First-principles data

Hartree-Fock gives CaNbVO6 (space group Cm) (+4.5% shear strain between [010] and [100]) a photon energy at which the absorption coefficient reaches 10 μm⁻¹ of 12.51 eV, a reflectance (589 nm) of 6.277 %, a 589 nm refractive index of 1.669, an imaginary part of the refractive index at 589 nm of 0.000, a 193 nm refractive index of 1.741 and an imaginary part of the refractive index at 193 nm of 0.000.